First-principles data

When adsorbed O$_3$ on the O-terminated TiN(111) surface, where O fully occupies the next N layer and every third O carries one H (coverage 1.08 per nm², intact) is calculated with rev-vdW-DF2 (remark: an idealized termination; at best metastable, as a reacted form is lower in r2SCAN+rVV10; a bond of the surface opens), the shortest bond from adsorbate O to surface Ti is 1.93 Å.
We ran HSE06 on r2SCAN geometries on an O atom (bonded to 3 Ga; 3.47 Å from the defect) at an O vacancy holding two H (charge +2; as one H on metal and a hydroxyl; the missing O was bonded to 4 Ga; nearest metals Ga at 1.8 Å, Ga at 2.1 Å, Ga at 2.2 Å, Ga at 2.4 Å and Ga at 3.3 Å) in amorphous Ga2O3 (remark: such values missed their lab check; a learned potential made the glass) and found that its quadrupole coupling C_Q of ¹⁷O is 3.82 MHz.
When a free-standing (0001) nanofilm (thickness 0.64 nm) of Ru (elemental ruthenium) in P6$_3$/mmc (3 atomic layers) is calculated with PBEsol on rescaled r2SCAN geometries, the density of states at the Fermi level is 0.928 states/(eV atom).
When the gas-phase dissociative electron attachment e⁻ + GaH(OtBu) → Ga(OtBu) + H⁻ is calculated with CCSD(T)//ωB97X-D3(BJ) (remark: not checked against measurements), the thermochemical threshold energy at 0 K is 0.29 eV.
When an In atom (neighbours O at 2.08, 2.10, 2.12, 2.13 and 2.14 Å; nearest metal In at 3.23 Å; 4.66 Å from the defect) at an O vacancy (charge +1; the missing O was bonded to 2 In, 1 Ga and 1 Zn; nearest metals Ga at 1.8 Å, Zn at 2.3 Å, In at 2.4 Å, In at 3.1 Å and Ga at 3.7 Å) in low-density amorphous InGaZnO$_4$ (5.24 g/cm³) is calculated with DFT (r2SCAN) (remark: a learned potential made the glass; this form is never the stable one in HSE06), the net s spin on the atom (in its PAW sphere) is 0.005 electrons, the net p spin on the atom (in its PAW sphere) is 0.002 electrons and the net d spin on the atom (in its PAW sphere) is 0.001 electrons.
We ran RPBE-D3//r2SCAN+rVV10 on SiH3(NMe2) adsorbed on bare Ge(100), with buckled dimers (p(2×2)) (coverage 0.78 per nm², intact) (remark: the same calculation in r2SCAN+rVV10 missed its lab check) and found that its adsorption energy (negative if bound) is -0.96 eV.
We ran r2SCAN with a full core hole on an O atom (neighbours Ga at 1.89 Å (which has 4 O), In at 2.22 Å (5 O), In at 2.23 Å (5 O), In at 2.44 Å (6 O); 1.75 Å from the defect) at an O vacancy (charge +2; the missing O was bonded to 2 In and 1 Ga; nearest metals Ga at 2.0 Å, In at 2.0 Å, In at 2.9 Å, In at 3.4 Å and Ga at 3.5 Å) in amorphous oxide with a metal composition of In:Ga:Zn = 1:2:1 (remark: such values missed their lab check; a learned potential made the glass; includes a lasting rearrangement of the glass) and found that its shift of the onset of the O K-edge absorption (relative to the same atom without the defect) is -0.06 eV and its shift of the centroid of the O K-edge absorption (relative to the same atom without the defect) is -0.06 eV.
We ran ωB97X-D3(BJ) on gaseous LiMe⁻ (doublet, anion of: methyllithium) (remark: more diffuse functions might bind the anion more) and found that its zero-point energy is 0.889 eV, its lowest harmonic wavenumber is 380 cm-1 and its highest harmonic wavenumber is 3019 cm-1.
We ran hybrid DFT (HSE06) on interstitial Al in alpha-As2Te3 in C2/m (remark: this charge state isn't settled) and found that its distance from the Al atom to its nearest neighbour, Te (charge +3) is 2.66 Å and its distance from the Al atom to its nearest neighbour, Te (charge +1) is 2.68 Å.
We ran r2SCAN-D4//PBE0-D3(BJ) on the gas-phase reaction NbF5(PMe3) → NbF5 + PMe3 (remark: not checked against measurements) and found that its bond dissociation enthalpy at 298 K is 108.8 kJ/mol.
When the reaction Co(acac)3(g) + SiH4(g) → CoSi(s) + 9/4 CH3CHCHC(CH3)O(g) + 15/4 CO(g) + 7/2 H2(g) (acac: acetylacetonate) is calculated with ωB97M(2) with measured sublimation enthalpies and rev-vdW-DF2's formation energy of the solid (remark: the same calculation in ωB97M-V missed its lab check), the reaction enthalpy at 298 K is 3.58 eV.
When the gas-phase protolysis AlH(CH3)2 + N2H4 → Al(NH2NH)(CH3)2 + H2 is calculated with PBE0-D3(BJ)//ωB97X-D3(BJ), the reaction enthalpy at 298 K is -84.0 kJ/mol.